Simulation summary

- methylated a-SiO2 (SiOCH model) with 2.8 Si-CH3 and 1.4 OH per nm², reaction O-H* + Ru(tmm)(CO)3 → O-Ru(CO)3(tmm·H)* (Ru(tmm)(CO)3 = tricarbonyl(trimethylenemethane)ruthenium) at a full inhibitor layer of (tert-butyl)(dimethylamino)dimethylsilane (bound by SiMe2(tBu)(NMe2) + H* → SiC6H15* + C2H7N; 0.7 per nm²), 1.45 nm² cell, gas at 10 Pa: transition-state theory on ωB97M-V//r2SCAN+rVV10 (remark: not checked against measurements; one patch of a glass that a learned potential made; the product can fall back, so it assumes a further step that takes 1 s; the slab may have a lower form; with estimated vibrations) log10 of the net rate per site in s⁻¹ at 150 °C, ignoring competing reactions -17.2, log10 of the net rate per site in s⁻¹ at 250 °C, ignoring competing reactions -16.1, log10 of the net rate per site in s⁻¹ at 350 °C, ignoring competing reactions -15.7
- clean (0001) facet of Ru, reaction CoCp2 → C10H9Co* + H* (by C-H scission; CoCp2 = bis(cyclopentadienyl)cobalt) at a full inhibitor layer of (dimethylamino)trimethylsilane (bound by SiMe3(NMe2) → SiC5H14N* + ½ H2; 1.9 per nm²), less one molecule per cell,, 1.57 nm² cell, gas at 10 Pa: transition-state theory on optB88-vdW//r2SCAN+rVV10 (remark: not checked against measurements; an unconfirmed saddle; assumes that the H is carried off; with estimated vibrations) log10 of the net rate per site in s⁻¹ at 150 °C, ignoring competing reactions 4.3, log10 of the net rate per site in s⁻¹ at 250 °C, ignoring competing reactions 4.2, log10 of the net rate per site in s⁻¹ at 350 °C, ignoring competing reactions 4.2